Computed values

crystal & symmetry & case & method & remark & result \\
\hline
amorphous 2:3:1 indium-gallium-zinc oxide & - & In atom (with a share of the trapped electrons; neighbours O at 2.08, 2.22, 2.25 and 2.56 Å; nearest metal Ga at 2.68 Å; 5.34 Å from the defect) at interstitial H (charge -1; as a hydroxyl; nearest metals Ga at 2.6 Å, Ga at 2.6 Å, Ga at 2.8 Å, Ga at 3.4 Å and Zn at 3.4 Å) & LAK ΔSCF on r2SCAN geometries & not checked against measurements; a learned potential made the glass; it may ionize in a larger cell; metals trap two of the electrons, and in HSE06 such forms are almost never as stable as charge +1; without the cell's charged background, about 0.2 eV higher per unit of positive charge & In 3d core-level shift (CLS) from the mean In binding energy in the pristine film -0.79 eV \\
hafnium zirconate & Pc, no. 7 & fluorine-on-oxygen substitution adjacent to a lanthanum-on-zirconium substitution, polar orthorhombic phase, Hf and Zr in alternate (001) planes, charge +1, spin 1/2, on the O site with 2 Hf and 1 Zr at a mean 2.11 Å, about C1 symmetry, nucleus: O with 2 Zr at 2.03 to 2.18 Å and 1 Hf at 2.14 Å, 4.55 Å from the atom with the most spin & r2SCAN on HSE06 geometries & a lower, rearranged state exists; in a test radical the isotropic part was over 25% off the all-electron value & isotropic hyperfine interaction with the oxygen-17 nucleus -3.70 MHz; ¹⁷O dipolar hyperfine coupling T (A∥ = a$_{iso}$ + 2T) -4.13 MHz \\
β-Ga2O3 & C2/m & Zr on Ga's site next to a vacancy of Ga, on the Ga site with 4 O neighbours at a mean 1.84 Å and the Ga site with 4 O neighbours at a mean 1.84 Å, net spin 1 μB at charge +1 and 2 μB at charge 0, in a metastable form at charge +1 & HISS & it has rearranged away from the named sites; one charge is never the lowest (negative U); may be a broken-symmetry spin state; the host also self-traps holes; its two charges lie on unlike sites; from an extrapolated curve; such barriers missed their lab check, and real ones can be far lower & ΔE$_{b}$ for hole capture, q = 0 (classical, from potential energy curves along the configuration coordinate) 0.06 eV; E$_{b}$ (Marcus), hole capture, q = 0 0.07 eV \\
clean TiN(100) surface & - & one impact of a neutral 5 eV O atom, impinging along the normal, 0.1 Å from the highest Ti atom, its line 0.10 Å from an Ti 0.2 Å down and 0.10 Å from an N 2.2 Å down, 0 K slab, depth counted downward from the host's highest atom, negative above it & r2SCAN molecular dynamics & one trajectory, not a mean & depth coordinate of the projectile at time 43.3 fs -2.61 angstrom \\
Ru(0001), with a quarter layer of O in hcp hollows (2×2) & - & surface Ru atom (bonded to O and 9 Ru, and to O of the adsorbate; 1.1 Å below the adsorbate-free surface's top heavy atom) beside intact adsorbed Si(nPr)(OMe)3, coverage 0.57 per nm² & r2SCAN ΔSCF on r2SCAN+rVV10 geometries & its lab check passed, but had no case like this & Ru 3d5/2 BE (vs. E$_{F}$, one-point calibration to experiment) 280.18 eV; Ru 3d5/2 CLS relative to the substrate component 0.18 eV; initial-state contribution to the substrate-referenced ruthenium 3d5/2 binding-energy shift 0.23 eV; Ru 3d5/2 core-level shift from the substrate line (final-state part only) -0.05 eV \\
monolayer GaInSe$_{3}$ in the α-In$_{2}$Se$_{3}$ structure with atomic sequence Se–Ga–Se–In–Se from bottom to top & - & optimized from a polar initial structure, lower metal tetrahedrally and upper metal octahedrally coordinated & r2SCAN+rVV10 & not checked against measurements & VBM energy at 0.21 of the Γ→M path referenced to the vacuum level above -6.520 eV; CBM energy at the Γ point referenced to the top-surface vacuum level -5.702 eV \\
amorphous In-Ga oxide (In:Ga = 3:1) & - & O atom (neighbours In at 2.13 Å (which has 5 O), In at 2.17 Å (6 O), In at 2.33 Å (4 O), In at 2.33 Å (6 O); 2.11 Å from the defect) at an O vacancy holding one H (charge -1; as H on metal; the missing O was bonded to 3 In and 1 Ga; nearest metals In at 1.9 Å, In at 2.0 Å, Ga at 2.1 Å, In at 2.7 Å and Ga at 3.7 Å) & DFT-r2SCAN & not checked against measurements; a learned potential made the glass; it may ionize in a larger cell; metals trap two of the electrons, and in HSE06 such forms are almost never as stable as charge +1; without the cell's charged background, about 0.2 eV higher per unit of positive charge; with the core hole its sign may differ & O 1s binding energy shift without final-state effects, relative to the O average in the defect-free film 0.13 eV; initial-state ΔBE(O 1s) vs. the same atom without the defect -0.37 eV \\
amorphous In-Ga-Zn oxide (In:Ga:Zn = 1:3:6) & - & Zn atom (bonded to 4 O; 3.60 Å from the defect) at interstitial H (charge -1; as H on metal; nearest metals Zn at 1.6 Å, Zn at 1.9 Å, Zn at 2.7 Å, Ga at 2.9 Å and Zn at 3.3 Å) & LAK on r2SCAN geometries & such values missed their lab check; a learned potential made the glass; usually not the lowest form at this charge; includes a lasting rearrangement of the glass & C_Q (e²qQ/h) of ⁶⁷Zn 28.0 MHz \\
Ta_5 cluster on the clean RuAl(110) surface & - & lowest in energy among the flat-lying isomers & DFT-PBEsol & - & minimum Ta–Ta distance within the cluster 2.60 angstrom; nearest-neighbor distance to a surface Ru atom 2.34 angstrom; Bader charge transfer from the cluster to the support (positive when the cluster loses electrons) 1.18 e; sum of the Hirshfeld spin moments of the cluster atoms 0.7 μ_B; adhesion energy relative to the free cluster frozen in its supported geometry (positive = bound) 25.06 eV \\
Al atom inserted into amorphous Ge$_{2}$As$_{3}$Se$_{5}$ & - & charge state q = +1, electron chemical potential at midgap, average over the cells' most stable sites & DD-PBE0 on r2SCAN geometries & not checked against measurements; a learned potential made the glass; the guest binds to a flaw of the glass in some cells & dissolution energy with respect to a free Al atom -4.43 eV \\
B at the coincidence interface of Ir(111) with N-terminated WC-type TaN(0001) & - & one solute atom per 1.02 nm², matched at 16:13 surface cells, rotated by 13.9°, TaN strained by 2.7% and 2.7% & DFT-PBEsol & not checked against measurements; an idealized interface, with no sites tried inside the TaN & E$_{seg}$ at the most stable segregation site, relative to an interstitial site in bulk Ir (negative if bound) -1.65 eV \\
the reaction Mo(NH2)(CO)5* → Mo(NH2)(CO)4* + CO* on Mo/N-terminated β-Mo2N(001) & - & - & RPBE//rev-vdW-DF2 & only an estimate, as no saddle converged & barrier height from the adsorbed reactant to the transition state 0.13 eV \\
wurtzite AlN & P63mc & C on N's site next to Hf on Al's site, charge +1, spin 1/2, about C3v symmetry, nucleus: Al with 4 N at 1.89 Å, 4.26 Å from the atom with the most spin, mean of 6 alike & r2SCAN on HSE06 geometries & the isotropic part lacks core polarization & ²⁷Al Fermi contact coupling A$_{iso}$ 0.00 MHz; axial part b of the aluminum-27 hyperfine interaction (A∥ = A$_{iso}$ + 2b) 0.60 MHz \\
clean GaN(10-10) & - & F atom (bonded to Mo; F-Mo 1.85 Å) of intact adsorbed MoF6, 1.01 nm⁻² coverage & HSE06 ΔSCF on r2SCAN+rVV10 geometries & its lab check passed, but had no case like this; less sure, as electrons probably drifted into a level that the hole pulls down & binding energy E$_{b}$ of the fluorine 1s level with respect to the vacuum level of the surface without adsorbates (calibrated to one measured line) 689.20 eV \\
Be-Si co-doped h-BN-like GaN (25% Be, 25% Si of cation sites), constrained to be planar & - & relaxed lattice parameters and positions (zero stress), one Ga$_{24}$Be$_{12}$Si$_{12}$N$_{48}$ SQS, no configurational averaging & DFT-PBEsol & not checked against measurements & a lattice parameter 3.124 angstrom; cell parameter c 4.687 angstrom \\
polar orthorhombic (Pca21) ZrO2 with Mg on 3.12% of the cation sites and Mo on 3.12% of the cation sites & - & stress-free, one quasi-random Zr30MgMoO64 cell, uniform polarization reversal with oxygen crossing the cation planes, through Pbcm & DFT (LDA) & not checked against measurements & ferroelectric switching barrier 126.4 meV per formula unit; energy of the switched state relative to the initial state, with the dopant sites unchanged -0.8 meV per formula unit; ½ΔP on switching, c-axis component 67.2 μC/cm2 \\
gas-phase reaction HfCpCl3 + Si(OH)3(Si(OH)3) → Hf(Si(OH)3)Cl3 + Si(OH)3(cyclo[CHCHCHCHCH]) & - & second reactant: a molecular model of an oxygen vacancy, which is an Si-Si bond; surface modeled: silica & ωB97X-D3(BJ) & - & newly formed Hf–Si bond distance in product 1 2.63 angstrom; Mayer bond order (MBO) of the newly formed Hf–Si bond in the first product 0.88; Hirshfeld partial charge on the Hf atom of the first product 0.56 e \\
bare C54-phase TiSi$_{2}$(001) & - & surface Si atom (bonded to 2 Si and 4 Ti, and to C of the adsorbate; 0.1 Å above the adsorbate-free surface's top heavy atom; one of 2 alike) beside intact adsorbed C2H2, 0.64 nm⁻² coverage & r2SCAN+rVV10 & the thin slab distorts; the surface is metastable, as it has a lower form & smallest bonded Si–Si distance 2.59 angstrom; largest bond length d(Si–Si) 2.60 angstrom; shortest Si-Ti bond distance 2.62 angstrom; length of the longest silicon–titanium bond 2.94 angstrom; silicon–carbon bond distance to the adsorbate 1.87 angstrom \\
amorphous Ru$_{72}$B$_{28}$ with one Ru atom replaced by Ta & - & mean value over the sites sampled & DFT-r2SCAN & a learned potential made the glass & Ta Bader charge 1.48 e; QTAIM atomic volume of Ta 11.8 Å³; μ(Ta) 0 μ_B; minimum interatomic distance to Ta 2.38 angstrom \\
InP & F-43m & interstitial Be at the P core of the 90° Shockley partial, Burgers vector 1/6⟨112⟩, line along ⟨110⟩, glide plane (111), core structure: glide set, with the double-period reconstruction, one defect per 16.7 Å of line & DFT-r2SCAN & - & distance between Be and its closest neighboring atom at the core, charge 0 1.96 angstrom; Löwdin charge on Be at the dislocation core in charge state 0 1.36 e; separation between the most favourable binding site and the centre of the dislocation core in charge state 0 1.7 angstrom; excess Voronoi cell volume in the defect-free core at its preferred segregation site (charge state 0) -0.3 % \\
molybdenum hemicarbide & Pbcn, no. 60 & one added atom of rhenium, on a Mo site, having kicked out the Mo atom & DFT-r2SCAN & - & net Bader charge of rhenium 0.26 e; Re magnetic moment 0 μ_B; V$_{rel}$ 15.8 Å³; shortest Re-C interatomic distance 2.00 angstrom; shortest Re-Mo interatomic distance 2.39 angstrom \\
the gas-phase dissociation Cu(hfac)2⁻ → Cu(hfac) + hfac⁻ & - & hfac: hexafluoroacetylacetonato & ωB97M-V//ωB97X-D3(BJ) & not checked against measurements & 0 K dissociation energy 2.11 eV \\
diamond-cubic Ge & Fd-3m & Bi on Ge's site next to N on Ge's site, in its lowest form at each charge & DFT-HSE06 & - & lowest eigenvalue of the elastic dipole tensor in charge state 0 (positive for lattice expansion) -10.1 eV; median of the three elastic dipole tensor eigenvalues for the defect with charge 0 (positive when the crystal tends to expand) -10.1 eV; largest eigenvalue of the defect force-dipole tensor at charge 0 (positive when the defect expands the lattice) 8.5 eV \\
a-InGaO (In:Ga = 2:1) & - & In atom (bonded to 6 O at 2.07 to 2.36 Å), sample 7, generated by quenching, no defect introduced & r2SCAN with semicore states & such values missed their lab check, which had only other elements; a learned potential made the glass & QCC C_Q for In-115 330 MHz \\